Calculated properties

monoclinic HfO2, complex of interstitial F and interstitial H (F_i–H_i), charge +1, spin 1/2, about C1 symmetry, nucleus: F with 2 O at 2.12 to 2.29 Å and 3 Hf at 2.22 to 2.48 Å, part of the defect, 2.12 Å from the atom with the most spin; HSE06 hybrid DFT; spin density integrated over the atom's Voronoi cell: 0.078 electrons; atomic s spin population ρs (PAW sphere): 0.004 electrons; l = 1 component of the spin population in the atom's PAW sphere: 0.071 electrons
Si, Zn–vacancy pair (ZnSi–VSi), charge -2, spin 1, about C3v symmetry, nucleus: Si with 3 Si at 2.33 to 2.36 Å and 1 Zn at 2.38 Å, 4.33 Å from the atom with the most spin, mean of 3 alike; HSE06 hybrid DFT; spin density integrated over the atom's Voronoi cell: 0.027 electrons; atomic s spin population ρs (PAW sphere): 0.003 electrons; l = 1 component of the spin population in the atom's PAW sphere: 0.012 electrons
4H-SiC (space group P6_3mc, hexagonal), Cl-on-C substitution (ClC), 4H polytype, charge +2, spin 1/2, on the hexagonal site of C, about Cs symmetry, nucleus: Si with 4 C at 1.89 to 1.91 Å and 1 Si at 2.63 Å, 2.63 Å from the atom with the most spin; r2SCAN on HSE06 geometries; spin density integrated over the atom's Voronoi cell: 0.050 electrons
α-quartz SiO2 (space group P3_221, trigonal), complex of a Sn-on-Si substitution and an O self-interstitial (Sn_Si–O_i), charge +1, spin 1/2, about C1 symmetry, nucleus: Si with 4 O at 1.58 to 1.74 Å, 2.32 Å from the atom with the most spin; r2SCAN on HSE06 geometries; spin density integrated over the atom's Voronoi cell: 0.000 electrons